compound; space group; case; method; theoretical smallest direct gap [eV]
Ba2CaTeO6; Fm-3m, cubic; (110) slab, 8.9-Å-thick slab; GGA-PBEsol; 2.395